r2SCAN+rVV10 run on Pca2_1 HfO2 (011) slab in vacuum (8 cation layers), polar axis: c, adsorbed H2O: 3 per face, cell area: 37 Å² (remark: not checked against measurements) finished: mean QTAIM charge of the cations in cation plane 7 from the surface at the positive end of the polarization = 2.66 e, mean QTAIM charge of the cations in cation plane 8 from the surface at the positive end of the polarization = 2.67 e
ωB97X-D3(BJ) run on gaseous MeCpH⁺, doublet, cation of: 1-methylcyclopentadiene finished: zero-point vibrational energy = 3.285 eV
rev-vdW-DF2 run on Ga in place of one Al atom 2.8 Å below the Al-terminated RuAl(100) surface finished: Ga height above the topmost atoms of the clean surface = -2.80 Å, Ga displacement from the ideal lattice site = 0.01 Å, distance between Ga and the closest Ru atom = 2.58 Å, distance between Ga and the closest Al atom = 2.83 Å, Ga Bader charge = 0.40 e, maximum displacement of the host atoms = 0.02 Å
r2SCAN+rVV10 run on anatase cell of 8 TiO2 units with 1 La and 1 V occupying Ti positions, lowest-energy ordering found, mechanically free, monoclinic Cm, ideal anatase axes chosen so that a ≤ b (remark: not checked against measurements; functionals give different space groups; the cell is polar, so this may be a frozen ferroelectric's response; includes local shifts around the defects) finished: polarization P from ionic displacements and formal charges = 9.4 μC cm⁻²
r2SCAN with semicore states run on underdense amorphous InGaZnO4 of density 5.24 g/cm³, Zn atom (bonded to 4 O at 1.88 to 2.17 Å), quenched, defect-free, sample ID 5 (remark: such values missed their lab check; a learned potential made the glass) finished: zinc-67 quadrupolar coupling C_Q = -31.5 MHz
ωB97M-V//r2SCAN+rVV10 run on H/Si(001)-(2×1), H-covered everywhere but the reaction site, reaction BH2* + H* → BH* + H2(g) (elimination from an adsorbed fragment; the group's H leaves with the other site's H) at the two atoms of one dimer (Ge-BH2 and Ge-H), periodic surface cell, 2.36 nm² (remark: not checked against measurements; other bonds change too; the initial surface has a lower form; the surface rearranged as it relaxed) finished: reaction energy with products at infinite separation = 1.55 eV, reaction energy to the adsorbed products, before desorption = 1.52 eV
optB88-vdW//rev-vdW-DF2 run on the reaction CCHCHCHC* → CCHCHCC* + H* on Al/Co-terminated CoAl(110) (remark: not checked against measurements) finished: reaction energy at infinite separation of the adsorbed species = 0.44 eV
transition-state theory on r2SCAN+rVV10 (no better than guessing on published processes) run on bare TiN(100) versus amorphous SiO2 with 4.1 OH per nm², initial uptake of W(CO)6 after the inhibitor (dimethylamino)trimethylsilane (100 Pa; a full layer wherever it stays), precursor at 10 Pa (remark: this method missed its lab check on sticking probabilities; first steps on ideal surfaces, not a film's selectivity; one patch of a glass that a learned potential made; the limits are for a further step that takes 1 s or no time; the slab has a lower form; this approach missed its lab check on selectivity; uptake on SiO2 is rough) finished: log₁₀ of uptake rate on TiN(100) over SiO2 (lower limit, 250 °C) = 19.0, upper-bound log10 uptake-rate ratio TiN(100)/SiO2 at 250 °C = 21.2
r2SCAN+rVV10 run on Pca2_1 ZrO2 (110) slab in vacuum (8 cation layers), polar axis: c, adsorbed HF: 1 per face, cell area: 37 Å² (remark: not checked against measurements) finished: layer-averaged bond length for cation layer 1 (layer 1 outermost, both faces averaged) = 2.095 Å, layer-averaged bond length for cation layer 2 (layer 1 outermost, both faces averaged) = 2.139 Å, layer-averaged bond length for cation layer 3 (layer 1 outermost, both faces averaged) = 2.143 Å, layer-averaged bond length for cation layer 4 (layer 1 outermost, both faces averaged) = 2.146 Å
rev-vdW-DF2 on r2SCAN+rVV10 geometries run on Ta single atom + V_S(top) + V_S(bottom), nearest pair, in free-standing 1T-SnS2 monolayer (remark: the same calculation in r2SCAN+rVV10 missed its lab check; a lower state that displaces an atom of the sheet isn't counted) finished: E_ads at the most favorable site, referenced to the isolated atom, positive for binding = 7.73 eV, energy at the most stable site relative to an adatom on the pristine sheet = -0.31 eV
transition-state theory on ωB97M-V//r2SCAN+rVV10 run on a-SiO2 with a surface OH coverage of 4.1 per nm², reaction O-H* + PH2(tBu) → O-PH(tBu)* + H2 (PH2(tBu) = (tert-butyl)phosphine), 10 Pa gas pressure, 1.45 nm² cell (remark: r2SCAN+rVV10 missed its lab check on sticking probabilities; one patch of a glass that a learned potential made; the slab has a lower form; with estimated vibrations) finished: base-10 logarithm of the per-site net rate in s⁻¹ at 150 °C, assuming no competing reactions = -27.7, base-10 logarithm of the per-site net rate in s⁻¹ at 250 °C, assuming no competing reactions = -22.7, base-10 logarithm of the per-site net rate in s⁻¹ at 350 °C, assuming no competing reactions = -19.2, base-10 logarithm of the per-site net rate in s⁻¹ at 450 °C, assuming no competing reactions = -16.7
HISS run on hexagonal lanthanum sesquioxide, H at an interstitial site, total magnetic moment 0 μB for q = +1 and 1 μB for q = 0 (remark: one charge is never the lowest (negative U); the host also self-traps holes; such values missed their lab check) finished: vertical photoluminescence energy for hole capture at charge 0 = 4.37 eV
HISS + transition-state theory with a kT/h prefactor run on Si DB backed by three N atoms near the interface of Si3N4 with the polar faces of GaN, 1.0 Å into the amorphous Si3N4 from interface 2, the N face, (000-1), of GaN against Si3N4, total charge 0, reaction: Si-H + NH3 → Si-NH2 + H2 (remark: one path at one site in one model; not checked against measurements) finished: common logarithm of the forward rate coefficient in s⁻¹, with zero-point correction, at 125 °C = -13.8, common logarithm of the forward rate coefficient in s⁻¹, with zero-point correction, at 400 °C = -2.6, log10 of the ZPE-corrected reverse rate constant in s⁻¹ at 125 °C = -3.4, log10 of the ZPE-corrected reverse rate constant in s⁻¹ at 400 °C = 3.5
ωB97M-V//ωB97X-D3(BJ) run on gas-phase dissociative ionization e⁻ + AlMe(SiH3) → AlMe⁺ + SiH3 + 2 e⁻ (remark: not checked against measurements) finished: thermochemical threshold at 0 K = 9.06 eV
r2SCAN-D4/SMD//B3LYP-D4 with 12 explicit outer waters run on proton dissociation step [Ga(CH3N5)(OH)(H2O)4]^2+ <=> [Ga(CH3N5)(OH)2(H2O)3]^+ + H^+ in water, ligand, in any protonation state: 5-aminotetrazolate (remark: the same calculation in ωB97M-V/SMD missed its lab check; the method's mean absolute error on like measurements is 2.6 log units) finished: acid ionization constant (pK_a) at 25 °C = 3.8
HISS run on a Ge dangling bond (backed by three Ge) near the interface of GeO2 on Ge(001), 1.5 Å into the Ge from interface 2, total charge +1, reaction: Ge-H + H in a bond of the channel → bare Ge + H2 (remark: one path at one site in one model; the reactants have a lower arrangement; not checked against measurements) finished: E_rel of the initial state (ref. neutral DB alone, H2(g) and one hole at the Ge VB edge) = 0.26 eV